Hg2Zn3MgS2Se4 [Cm, No. 8] | PET-OMat-S+D3(BJ) (machine-learned potential) | volume per atom 24.1 Å3/atom
Ga3Co4Mo [P4/mmm, No. 123] | GGA-PBEsol | min. optical phonon freq. at Γ (imag. as negative) 96.15 1/cm